Computed values

- platinum silicide PtSi2 (Pnnm, orthorhombic): LDA density of states within about 0.2 eV of the Fermi energy 0.343 states/eV per atom
- ordered GaP0.25As0.5Sb0.25 (P-42m, tetragonal): r²SCAN volume per atom 23.5 Å³/atom
- Cd2PtAg (P4/mmm): GGA-PBEsol density of states within about 0.2 eV of the Fermi energy 0.325 states/eV per atom, C11 213.0 GPa, C12 54.58 GPa, C13 117.9 GPa, C33 174.6 GPa, C44 57.71 GPa
- ordered In0.6Al0.4P0.8Sb0.2 (Imm2, orthorhombic), +1.6% uniaxial deformation along [100], cell otherwise fixed: GGA-PBEsol (remark: without LO-TO splitting) maximum zone-center phonon frequency (no LO-TO splitting) 393 cm^-1